1. cubic ruthenium monoaluminide (RuAl) (Pm-3m), N bound to the Al vacancy, 1 Al and 4 Ru neighbouring N, after migration of one Ru from its own sublattice to that of Al, energy to create the vacancy included, N supplied by NH3 liberating H2, Al removed to a pure Al reservoir: r2SCAN+rVV10 on rescaled r2SCAN geometries (remark: not checked against measurements) solution energy without ZPE correction 4.78 eV, zero-point-corrected dissolution energy (zero-point term from r²SCAN) 4.38 eV